Computed values

With scalar-relativistic r2SCAN, we obtain for a free pair of neutral rubidium and gold atoms (head-on approach along the lowest potential curve found, at the stated c.m. energy) (remark: not checked against measurements) a minimum approach distance at an energy of 1000 eV of 0.713 Å and a minimum approach distance at an energy of 3000 eV of 0.520 Å. Calculations on the etch step H(g) → H (on the site's own Si), with the surface's Ge-Si parted (the first reaction of H• near the Si-Si back bond of (*Ge)(*Si)(*SiH)SiH; Ge in place of one of the site's Si neighbours) on Si(100)-(2×1), with one H on each dimer atom (1.18 nm² cell) with r2SCAN+rVV10 yield a length of the newly formed Si-H bond in the product of 1.50 Å. With HSE06 on r2SCAN geometries, we obtain for a Ga atom (neighbours O at 1.80, 1.88, 1.90 and 1.94 Å; nearest metal Ga at 2.84 Å; 2.12 Å from the defect) at an O vacancy (charge +1; the missing O was bonded to 3 Ga; nearest metals Ga at 1.7 Å, Ga at 2.1 Å, Ga at 2.4 Å, Ga at 2.6 Å and Ga at 3.3 Å) in amorphous form of Ga2O3 (remark: not checked against measurements; a learned potential made the glass; this method's Ga and In couplings were 30 to 70% too small in two measured radicals; the isotropic part lacks core polarization; this form is never the stable one in HSE06) an a_iso for ⁶⁹Ga of 122 MHz, a smallest-magnitude ⁶⁹Ga A-tensor principal value of 105 MHz, a ⁶⁹Ga hyperfine principal value (intermediate in magnitude) of 106 MHz and a largest-magnitude ⁶⁹Ga A-tensor principal component of 153 MHz. Calculations on Y-substituted rutile TiO2 (8-f.u. supercell, 2 Y_Ti, 1 oxygen vacancy) (0% biaxially strained (001) film, most stable arrangement identified, orthorhombic Imm2, axes as in ideal rutile, taking a ≤ b) with r2SCAN+rVV10 (remark: not checked against measurements) yield a lattice parameter a of 4.746 Å, a b-axis length of 4.746 Å, a unit-cell edge length c of 3.143 Å, a volume per formula unit of 35.20 Å³ and a largest cell-angle deviation Δθ_max from 90° of 6.1 °. Calculations on hexafluorobutadiene adsorbed on amorphous SiO2 with 4.1 Si-CH3 per nm² (molecularly adsorbed at 0.69 per nm²) with ωB97M-V//r2SCAN+rVV10 (remark: not checked against measurements; one small patch, and a learned potential made the glass; at best metastable, as a reacted form is lower in r2SCAN+rVV10) yield an adsorption energy (negative if bound) of -0.69 eV. Calculations on nitrogen-doped t-ZrO2 (P42/nmc), anion-site dopant fraction 3.12%, compensating oxygen-vacancy fraction 1.56% of O sites (epitaxially constrained to the polar phase's +2% biaxially strained (111) plane, in its own most stable orientation, Zr32O61N2 cell) with PBEsol (remark: not checked against measurements; the tetragonal cell is distorted, and is tetragonal only on average) yield a short lattice constant of the pseudocubic cell of 5.105 Å, a second-longest pseudocubic lattice parameter of 5.130 Å and a pseudocubic long-axis length of 5.210 Å. With r2SCAN, we obtain for Ge (Fd-3m) with Ga on 0.781% of the Ge sites (3.4×10²⁰ cm⁻³) (periodic array of neutral dopants, at the undoped r2SCAN lattice, no spin-orbit coupling, conduction band edge taken at L) (remark: the same calculation in HSE06 missed its lab check; the band edge that is followed isn't the host's outermost in this method) a calculated bandgap shift upon doping, measured between the host-like band edges of -0.021 eV. Calculations on antisite disorder in orthorhombic Al3Ni5 [Cmmm, orthorhombic] (chemical long-range order 0.00 on a scale from 0 for random to 1 for ordered) with r2SCAN on PBEsol geometries (remark: a cell changed shape, which a film might not allow) yield a g(E_F), electronic density of states per atom at the Fermi level of 0.63 states/(eV atom) and a ΔE per atom with respect to the ideal crystal of 0.204 eV per atom. With ωB97M-V//PBE0-D3(BJ), we obtain for gaseous MoHCl3(thf)2 (thf: tetrahydrofuran) an energy of the broken-symmetry singlet relative to the triplet of 42.7 kJ mol⁻¹. Calculations on HCHO on Ru(0001) in the presence of preadsorbed EtCp (1.9 ligands/nm²) (slab cell with a surface area of 1.59 nm²) with rev-vdW-DF2 yield a Bader charge on the adsorbate (net) of -0.69 e, a change in surface work function after adsorption of 0.01 eV and a maximum harmonic vibrational wavenumber of the adsorbate of 2923 cm^-1. Calculations on the aqueous cleavage of the In-N bond of In(OH)2(H2O)-NH2 (a cluster model of InN) by H3PO4 (3 further explicit waters, etchant at 1 mol/L, a path on which the metal first binds the new group) with r2SCAN-D4/SMD//B3LYP-D4 (remark: this method missed its lab check; includes the metal's uptake of water; the metal may hold too few waters) yield a ΔG(separated reactants → reactant complex) at 25 °C of -49.7 kJ mol⁻¹, a G_rel of the 1st TS (forming In–O bond, 25 °C, zero at separated reactants) of -42.9 kJ mol⁻¹, a relative free energy of the pre-cleavage intermediate carrying a new non-aqua ligand on the metal (25 °C, sum of isolated reactants set to zero) of -85.5 kJ mol⁻¹, a ΔG_TS2 relative to the free reactants (In-N breaking, T = 25 °C) of -23.6 kJ mol⁻¹ and a ΔG_PC relative to isolated reactants (T = 25 °C) of -62.5 kJ mol⁻¹. Calculations on the reaction Ga (second layer) + Si (top layer) → Ga (top layer) + Si (second layer) (direct exchange between the top two layers; the two bonded atoms swap places directly, with no adatom or vacancy to help) on adsorbate-free Si(001)-(2×1) (in-plane supercell area 2.36 nm²) with HSE06-D3(BJ)//r2SCAN+rVV10 (remark: not checked against measurements; a bare dimer is flat rather than buckled in some state; its electronic state is in doubt) yield an activation energy of 1.41 eV, a reverse activation barrier E_a(rev) of 1.98 eV and an overall kinetic barrier (largest cumulative energy climb between any state and a later one) of 1.46 eV.